DFT results

Crystal  Space group  Theory  Result
AuSi2SrZn  #119  r²SCAN  nearest neighbours (Si–Si) 2.38 Å; nearest neighbours (Au–Si) 2.57 Å; nearest neighbours (Zn–Si) 2.57 Å; nearest neighbours (Sr–Si) 3.27 Å
Ag2PtY5  #55  r²SCAN  nearest neighbours (Y–Pt) 2.72 Å; nearest neighbours (Y–Ag) 2.93 Å